{"compound": "dried amorphous SiO2 slab with a free OH coverage of 1.4 per nm² and strained Si exposed at the surface", "system": "band of the O-H stretch of OH bonded to Si (one mode per cell) at the reacting site before the step O-H* + HfCl4 → O-HfCl3* + HCl, slab model with a cell area of 1.5 nm²", "method": "rev-vdW-DF2", "remark": "such values missed their lab check in r2SCAN+rVV10; one small patch, and a learned potential made the glass", "harmonic wavenumber [cm-1]": 3715}